DFT results

Q: What does r²SCAN give for rhombohedral K2HfCl6 [R-3]?
A: The ΔH_f is -2.26 eV/atom.
In the lab, K2HfCl6 (Fm-3m) shows a formation enthalpy of -1957 kJ/mol, or -2.254 eV/atom (298 K).

Q: What does HSE give for monoclinic RbAu2TaSe4 [P2]?
A: The theoretical VBM–CBM gap is 1.73 eV.

Q: What does r²SCAN give for triclinic Mg(SO3F)2·2H2O [P-1]?
A: The ion-clamped dielectric constant (r²SCAN) is 2.16.

Q: What does r2SCAN+U give for Cd2MnO3 [P31m]?
A: The ρ_calc is 5.94 g cm⁻³ and the formation energy with respect to competing phases is 65 meV per atom.

Task: estimate the HSE result for ClF3 [C2/m].
Answer: theoretical min. direct gap 4.32 eV

Q: What does r2SCAN+rVV10 give for tetragonal Cs2GeI2Cl4 [I4/mmm]?
A: The ΔH_f is -1.46 eV/atom.

Q: What does HSE give for Th2SnS5 [Pbam]?
A: The theoretical VBM–CBM gap is 0.00 eV.

Q: What does r²SCAN give for orthorhombic CsAsO3 [Cmc2_1]?
A: The ion-clamped dielectric constant (r²SCAN) is 2.48.

Task: estimate the r2SCAN+rVV10 result for Zr(HPO3)2 [P-3m1].
Answer: ΔH_f -2.33 eV/atom

Q: What does r2SCAN+DMFT on the frontier bands at 600 K, paramagnetic give for rhombohedral HgCrF6 [R-3] (bands: r2scan, kelvin: 600)?
A: The paramagnetic DMFT energy gap in a low-energy model of the frontier bands is 3.7 eV, the paramagnetic-state persistent on-site moment (one Cartesian component) from dynamical mean-field theory on the frontier bands is 2 μ_B and the instantaneous m_loc along one axis (DMFT, frontier bands) is 2 μ_B.

Q: What does r2SCAN+U give for monoclinic NiCoO(PO4) [C2/c]?
A: The mean atomic volume is 10.6 Å3/atom.

Task: estimate the HSE result for monoclinic LiNi2FeO4 [P2/c].
Answer: theoretical VBM–CBM gap 3.20 eV